Simulation summary

Task: estimate the r2SCAN+rVV10 result for Mo1 Te8 W3 (Imm2) ((010) plane strained biaxially by +1%).
Answer: cell length a 3.582 Å, unit cell dimension b 28.31 Å, unit-cell edge length c 6.204 Å, mass density 8.808 g/cc, mean nearest-neighbor separation 2.732 Å and distance from tungsten to the closest atom in its first coordination shell 2.730 Å